Computed values

| Formula | System | Theory | Remark | Core-level Ti 2p3/2 binding-energy shift (relative to the substrate's own line) [eV] |
|---|---|---|---|---|
| bare anatase TiO2(101) | surface Ti atom (bonded to 5 O, and to F of the adsorbate; 0.8 Å below the adsorbate-free surface's top heavy atom; one of 2 alike) beside intact adsorbed hexafluorobutadiene, coverage 0.86 per nm² | HSE06 ΔSCF on r²SCAN+rVV10 geometries | its lab check passed, but had no case like this; at best metastable, as a reacted form is lower; less sure, as electrons probably drifted into a level that the hole pulls down; less sure for a transition metal in a compound | -0.12 |